Calculated properties

- B2 RhFe: PBEsol heat of formation 0.0 eV atom⁻¹
- monoclinic CuInSi2O6 (space group C2/c): PBEsol heat of formation -2.1 eV atom⁻¹
- monoclinic La2V2O9 (space group C2/m): LDA (remark: doubtful: it includes the strain energy of another functional's geometry) heat of formation -2.9 eV atom⁻¹
- rhombohedral HgZnSTe (space group R3m): optB86b-vdW (remark: doubtful: it includes the strain energy of another functional's geometry) heat of formation -0.3 eV atom⁻¹
- rhombohedral La2ZnSnO6 (space group R-3): LDA heat of formation -2.7 eV atom⁻¹
- rhombohedral InGaAl2O6 (space group R3): PBEsol heat of formation -2.4 eV atom⁻¹
- rhombohedral NbSiC2 (space group R3m): r²SCAN+rVV10 (remark: doubtful: it includes the strain energy of another functional's geometry) heat of formation 0.0 eV atom⁻¹
- In3P2As (space group P3m1): PBE heat of formation -0.2 eV atom⁻¹
- rhombohedral CdBe3SSe3 (space group R3m): PET-OMAD-S (machine-learned potential) heat of formation -0.7 eV atom⁻¹
- tetragonal VCo3 (space group I4/mmm): PBEsol heat of formation -0.2 eV atom⁻¹
- monoclinic Sn8SSe7 (space group Pm): rev-vdW-DF2 heat of formation -0.5 eV atom⁻¹
- Ba3O2Se (space group I4/mmm): PBEsol heat of formation -2.1 eV atom⁻¹